PET-OMat-S (machine-learned potential) predicts that Hf1 Ir6 Sc4 Ti1 (C2/m) (+1% biaxial strain in (100), no Poisson relaxation) has a lowest optical phonon at the zone centre (negative if imaginary) of 58.90 cm⁻¹.

HSE06 predicts that F6 Na2 Te1 (P-31m) has a lowest optical phonon at the zone centre (negative if imaginary) of -71.74 cm⁻¹.